Calculated properties

When the short-circuited Ru(0001)/Pca2_1-Hf0.5Zr0.5O2(111)/Ru(0001) heterostructure (6 cation planes thick, ordered alloy, hcp Ru strained to fit the film, abrupt single-domain model, polarization counted from cubic fluorite, with Zr in place of all the outermost cations at its top interface, polarized toward the top interface) is calculated with TASK on r2SCAN+rVV10 geometries (remark: the same calculation in HSE06 missed its lab check), the n-type Schottky barrier with polarisation pointing away from the interface is 2.19 eV, the electron barrier height for polarization directed toward the interface is 2.47 eV, the p-type SBH (polarization away from the interface) is 3.13 eV and the p-type Schottky barrier with polarisation pointing towards the interface is 2.84 eV. When a Si dangling bond (backed by three Si) near the interface of SiO2 on Si(001) (model 3) (0.8 Å into the Si from interface 2, total charge 0, reaction: Si• + NH3 → Si-NH2 + H) is calculated with HISS (remark: one path at one site in one model; the bonds that change differ from those named; the released atom ends up bonded, not free; the products have a lower arrangement; not checked against measurements), the reverse activation energy is 0.87 eV. We ran DD-r2SCAN on a magnesium–vacancy defect pair (Mg_Al–v_Al) in α-Al2O3 (space group R-3c) (charge-state-specific ground-state geometry) (remark: the spin is unsure; the pair may not be bound; its two charges lie on unlike sites or axes; not checked against measurements) and found that its (−2/−1) charge transition level above the VBM is 2.54 eV, its d(E_T − E_V)/dp, -1/-2 level is 22 meV/GPa and its pressure coefficient of the energy separation from the (-1/-2) level up to the CBM is 28 meV/GPa. We ran HSE06 on r2SCAN+rVV10 geometries on Be-Ti co-doped wurtzite GaN with 12.5% Be and 12.5% Ti on the cation sites (zero external stress, single Ga36Be6Ti6N48 SQS cell, lowest-lying free (unconstrained) switching path found, 48-f.u. cell) and found that its calculated band-gap energy (at the transition state) is 2.76 eV. When the band of the Si-H stretch of SiH2 bonded to two O (the lower in wavenumber of 2 such; one mode per cell) at the reacting site after the step O-H* + O-SiH2(NHtBu)* → (O)2SiH2* + tBuNH2 (earlier: SiH2(NHtBu)2 binds at O-H and loses NHtBu as tBuNH2) on InGaZnO4 (amorphous, surface OH: 6.9 nm⁻²) (cell area 1.2 nm²) is calculated with r2SCAN+rVV10 (remark: not checked against measurements; one small patch, and a learned potential made the glass; the product may have lower forms), the surface-normal component of the infrared intensity per cell is 14 km/mol. When a single Co adatom on monolayer h-BN under 1.5% of biaxial tension is calculated with r2SCAN+rVV10, the distance to the closest B atom at the energetically most favorable site is 2.33 Å, the perpendicular height over the clean surface's highest atom, in the most favorable site is 1.80 Å, the Bader charge at the most stable site is 0.13 e and the adatom local spin magnetic moment, magnitude, by Hirshfeld analysis at the energetically most favorable site is 2.78 Bohr magnetons. We ran HSE06 (partly with r2SCAN force constants) + T-matrix and Boltzmann transport on silicon-site palladium in 4H-SiC (space group P63mc) (polytype 4H, site Si_h, q = +2, N_def = 1E20 cm^-3, carrier scattering excluded, direction-averaged) (remark: the same calculation in r2SCAN missed its lab check on dopants that give free carriers; the defect's scattering is probably a little low; from a small supercell, whose images affect the defect strongly) and found that its phonon thermal conductivity at room temperature with mean free paths limited to 20 nm by boundary scattering is 25.2 W/m·K, its phonon thermal conductivity at room temperature with mean free paths limited to 100 nm by boundary scattering is 53.1 W/m·K and its phonon thermal conductivity at room temperature with mean free paths limited to 1000 nm by boundary scattering is 86.6 W/m·K. We ran DFT (r2SCAN) on an O atom (bonded to 3 In and 1 Zn; 3.78 Å from the defect) at interstitial H (charge +1; as a hydroxyl; nearest metals In at 2.6 Å, Ga at 2.7 Å, In at 2.7 Å, In at 2.9 Å and In at 3.0 Å) in amorphous In-Ga-Zn oxide (In:Ga:Zn = 3:1:1) (remark: such values missed their lab check; a learned potential made the glass) and found that its ¹⁷O QCC (C_Q) is 2.40 MHz and its η (EFG) is 0.42. When the band of the twist of CH2 bonded to two C (the higher in wavenumber of 2 such; one mode per cell) at the reacting site after the step O-H* + SiMe3(NC4H8) → O-SiMe2(NC4H8)* + CH4 on α-cristobalite SiO2(101) with a single-silanol density of 4.9 nm⁻² (cell area 1.6 nm²) is calculated with DFT (PBEsol) (remark: not checked against measurements; the product may have lower forms; rough, from few k-points), the in-plane infrared intensity I_x + I_y per cell is 9.3 km/mol. When a single Ar atom inserted into amorphous Ti35Al15N50 (in one cell, at the highest saddle of the easiest endless path, with nearby atoms Ti 2.20, Al 2.32, Ti 2.33, N 2.41 Å away, without zero-point energy) is calculated with DFT (r2SCAN) (remark: not checked against measurements; a most stable site has a host atom moved to another place, and a lower one may have been missed; for H in metallic glasses such barriers are mostly above the measured ones; a learned potential made the glass), the E_a for diffusion is 4.23 eV. When the reaction N2H4(g) → NH2* + NH2* (dissociative adsorption; NH2 goes to the Al atom and NH2 to the N atom) at two top atoms that face each other across a trough (bare Al and bare N) on clean AlN(10-10) (1.23 nm² cell) is calculated with r2SCAN+rVV10 (remark: charges from the smooth valence density), the total Bader charge of the incoming gas-phase atoms at the transition state is -0.41 e and the total Bader charge of the atoms that came from the gas, with the products adsorbed is -0.87 e. When SiH2(NEt2)2 adsorbed on bare Pt(111) (coverage 0.60 per nm², reacted: split into SiC8H20N2 (on Pt) and 2 × H (on Pt), 2 Si-H bonds opened) is calculated with rev-vdW-DF2 (remark: the same calculation in r2SCAN+rVV10 missed its lab check; other products may be lower), the reactive adsorption energy E_ads vs. gas-phase adsorbate (more negative = stronger binding) is -4.22 eV. We ran DFT (r2SCAN) on a Ga atom (bonded to 4 O; 3.47 Å from the defect) at an O vacancy (charge 0; the missing O was bonded to 3 In; nearest metals In at 1.7 Å, In at 2.0 Å, In at 2.3 Å, Ga at 3.0 Å and Ga at 3.5 Å) in amorphous 3:2:1 indium-gallium-zinc oxide (remark: not checked against measurements; a learned potential made the glass; with the core hole its sign may differ) and found that its initial-state chemical shift of the Ga 1s binding energy from its mean in the defect-free film is -0.20 eV and its defect-induced initial-state shift in the Ga 1s binding energy of the same atom is 0.07 eV. When an MFM capacitor at V = 0 (film: Pca21 Hf0.5Zr0.5O2 (001), both electrodes: IrO2 (100) with O termination) (8 cation planes thick, ordered alloy, rutile IrO2 strained to fit the film, abrupt single-domain model, polarization counted from cubic fluorite, with 1/2 O added and 1/2 H added for each outermost cation at its top interface, at the bottom electrode) is calculated with LDA on r2SCAN+rVV10 geometries (remark: the same calculation in r2SCAN+rVV10 missed its lab check; sensitive to spin; includes any change in the interface's bonding), the switching-induced shift of the electron injection barrier (P away from minus toward the electrode) is 1.84 eV. When a free-standing (001) slab of antipolar orthorhombic (Pbca) Hf0.5Zr0.5O2 with 6 cation layers (indexed using lattice parameters 10.0, 5.2 and 5.1 Å, Hf planes alternating with Zr planes, 2 exchange(s) of type O → 2 F per 53 Å² on each of the two surfaces) is calculated with one-shot HSE06 on r2SCAN+rVV10 orbitals and geometries (remark: not checked against measurements; the k-mesh can miss a band edge), the energy from the valence band maximum to the vacuum level (average of both surfaces) is 9.27 eV, the average electron affinity (EA) of the top and bottom surfaces is 3.33 eV and the calculated band-gap energy (counting any surface states) is 5.94 eV. When the Rh(111)/Pca2_1-Hf0.5Zr0.5O2(111)/Rh(111) junction in short circuit (6 cation planes thick, ordered alloy, fcc Rh strained to fit the film, abrupt single-domain model, polarization counted from cubic fluorite, with 1/2 H added for each outermost cation at its top interface, polarized away from the top interface) is calculated with r2SCAN+rVV10 (remark: not checked against measurements; includes any change in the interface's reconstruction), the H uptake energy of the interface relative to the stoichiometric interface and H2 at 0 K, uncorrected is -0.25 eV per H added.